Simulation summary

Compound; Space group; Theory; Remark; Result
AgBiBr3Cl3Fr2; No. 42; GAM; -; harmonic mean of the directional hole effective masses 0.449 m0
GaH5K2; No. 123; N12; -; "harmonic mean of the directional hole effective masses 0.763 m0; modulus of rigidity (Hill average) 16.13 GPa; Young's modulus E in the Hill approximation 38.90 GPa; elastic tensor component C11 43.33 GPa; elastic tensor component C12 4.68 GPa"
Li3Na3Po2Te; No. 44; PBEsol; doubtful; harmonic mean of the directional hole effective masses 0.504 m0
BeNNa; No. 64; r2SCAN; doubtful; harmonic mean of the directional hole effective masses 2.133 m0
La4O2TeS3; Cm; PBEsol; -; "harmonic mean of the directional hole effective masses 0.547 m0; modulus of rigidity (Hill average) 27.51 GPa; Young's modulus E in the Hill approximation 73.75 GPa; highest phonon frequency at q = 0 for the cell used in the calculation 448.1 cm⁻¹; mixing enthalpy with respect to Ibam La2OS2 and Ibam La2OTe2 43.17 meV/atom; isotropic Poisson ratio (VRH) 0.340"
CdO8Zn3; No. 148; PBEsol; -; "harmonic mean of the directional hole effective masses 1.125 m0; modulus of rigidity (Hill average) 57.09 GPa; Young's modulus E in the Hill approximation 151.7 GPa; highest phonon frequency at q = 0 for the cell used in the calculation 858.0 cm⁻¹; mixing enthalpy with respect to Pa-3 ZnO2 and Pa-3 CdO2 19.82 meV/atom; isotropic Poisson ratio (VRH) 0.329"
GeP2Sr; No. 122; PBEsol; -; "harmonic mean of the directional hole effective masses 0.298 m0; modulus of rigidity (Hill average) 15.50 GPa; Young's modulus E in the Hill approximation 42.30 GPa; elastic tensor component C11 123.3 GPa; elastic tensor component C12 54.22 GPa"
KBaSeI; P4/mmm; rMS-RPBEl; -; harmonic mean of the directional hole effective masses 0.650 m0